Simulation summary

When a 5-atom Al cluster on Al(111) (lowest flat-lying form) is calculated with r2SCAN+rVV10, the shortest intracluster Al–Al distance is 2.67 Å, the distance to the nearest surface Al atom is 2.70 Å, the net spin magnetisation of the cluster by Hirshfeld partitioning is 0.0 μB and the adhesion energy relative to the free cluster frozen in its supported geometry (positive = bound) is 7.77 eV.